1. S vacancy (V_S) in an unsupported 1T-ZrS2 monolayer: r2SCAN+rVV10 (remark: a shallow level, mostly set by the cell's size; depends on the cell's size; such values missed their lab check) E(2+/+) - E_VBM 1.02 eV, E_CBM - E(2+/+) 0.51 eV, defect level ε(+2/+1) with respect to the vacuum level -5.78 eV, E(+/0) - E_VBM 1.34 eV, E_CBM - E(+/0) 0.20 eV, defect level ε(+1/0) with respect to the vacuum level -5.46 eV
2. the aqueous cleavage of the Si-N bond of Si(NH2)(OH)2-NHSiH3 (a cluster model of silicon nitride) by F⁻, 3 further explicit waters, etchant at 1 mol/L, associative path: ωB97M-V/SMD//B3LYP-D4 (remark: this method missed its lab check; the change with temperature is unreliable; ωB97M-V's Si-N barriers are far below those from measured etch rates) overall free-energy barrier ΔG‡ (80 °C, largest climb from the reactants or any earlier minimum) 82.2 kJ mol⁻¹, per-bond log10 TST rate (rate in s⁻¹) for 1 M etchant at T = 80 °C 0.7
3. CO* → C* + O* on CO-precovered Mo(110) (7.1 CO/nm²), 1.12 nm² surface supercell: harmonic transition-state theory on optB88-vdW//rev-vdW-DF2 (remark: the same calculation in rev-vdW-DF2 missed its lab check on clean surfaces' barriers; the barrier may be too high, as the path starts above the reactants' lowest state) log10 of the forward rate constant in s⁻¹ at 200 °C -0.7, log10 of the forward rate constant in s⁻¹ at 300 °C 1.5, log10 of the forward rate constant in s⁻¹ at 400 °C 3.1
4. H/O/TiN(111) with a full O layer on the next-layer N sites and an H:O ratio of 1:3, H sitting on O, tricarbonyl(cycloheptatriene)molybdenum adsorbed, 0.93 nm² surface unit cell: optB88-vdW//r2SCAN+rVV10 (remark: not checked against measurements) non-dissociative adsorption energy (negative if bound) -1.06 eV